Computed values

Nb5SiAs2 (I4/mcm), (101) surface, 11.4 Å film | PBEsol | surface energy σ 2.05 J/m^2
CdAt2 (R-3m), two-dimensional structure, 1 ML | MGGAC | electron effective mass 0.43 m_0